According to r²SCAN, Ag7As in Fm-3m has a DOS at the Fermi level of 0.23 per eV per atom.
According to r²SCAN, SrCa2Zn in P4mm has a DOS at the Fermi level of 0.93 per eV per atom.
According to r²SCAN, SrMg2In9 in P4/mmm has a DOS at the Fermi level of 0.44 per eV per atom.
At the r²SCAN level, Zn5Al in Amm2 shows a DOS at the Fermi level of 0.26 per eV per atom.
According to r²SCAN, VAuGa in P2_1/m has a DOS at the Fermi level of 0.27 per eV per atom.
According to r²SCAN, La2Al3Ge in Pmm2 has a DOS at the Fermi level of 0.38 per eV per atom.
According to r²SCAN, Pd7SbTe2 in I4/mmm has a DOS at the Fermi level of 0.50 per eV per atom.
According to r²SCAN, BaCaLa in P4/nmm has a DOS at the Fermi level of 0.98 per eV per atom.
According to r²SCAN, Nb2PdIn in Pmma has a DOS at the Fermi level of 0.53 per eV per atom.
According to r²SCAN, LaMg2Zn4 in I4/mmm has a DOS at the Fermi level of 0.38 per eV per atom.
According to r2SCAN+rVV10, BaAsF in C2/m has a DOS at the Fermi level of 0.11 per eV per atom.
At the r²SCAN level, Ni5SiB in P4/mmm shows a DOS at the Fermi level of 0.69 per eV per atom.
According to r²SCAN, CaGa5 in I4/mmm has a DOS at the Fermi level of 0.25 per eV per atom.
At the r²SCAN level, Ti2NbRu in P4/mmm shows a DOS at the Fermi level of 0.82 per eV per atom.
At the r²SCAN level, AgPd5Se8 in F-43m shows a DOS at the Fermi level of 0.45 per eV per atom.
At the r²SCAN level, Zr3Ti in Pmmn shows a DOS at the Fermi level of 0.86 per eV per atom.